DFT results

tetragonal ZnCP2 in I-42d, no. 122
functional: DFT-PBEsol
harmonic mean of the directional hole effective masses: 0.336 m0

Cs2N3Br in P4/mbm, (100) surface, 12.5 Å film
functional: LAK
ionization energy: 5.22 eV

trigonal titanium vanadium indium carbide (TiVInC) in P-3m1, no. 164
functional: DFT-PBEsol
DOS within ~0.4 eV of EF: 0.520 states/eV per atom

A15 V3Au
functional: HSEsol
DOS within ~0.4 eV of EF: 0.846 states/eV per atom

orthorhombic cesium palladium sulfide (Cs2PdS2) in Cmc2_1, no. 36, Pt substituting for Pd, 16.7% Pt
functional: DFT-HSE06
cell length a: 3.708 Å
b: 12.71 Å
unit-cell parameter c: 12.86 Å
average of the 4 shortest interatomic distances from the doping site: 2.386 Å
ΔV_atom/V_atom: -0.053 %

VO (vanadium monoxide), (11-20)-oriented film, about 9 Å thick
functional: DFT-PBEsol
remark: doubtful
computed bandgap: 0.00 eV

hexagonal intermetallic Co2AgAl in P-6m2, no. 187, (11-20) surface plane, 5.3 Å film
functional: r2SCAN+rVV10
DOS within ~0.2 eV of EF: 0.565 states/eV per atom
spin polarisation near the Fermi level: -30.99 %
maximum site-projected spin moment: 1.839 Bohr magnetons

hexagonal intermetallic CaPd4Al6 in P-6m2, no. 187, neutral vacant Pd site (9-fold site), 33-atom cell
functional: DFT-r2SCAN
DOS within ~0.4 eV of EF: 0.328 states/eV per atom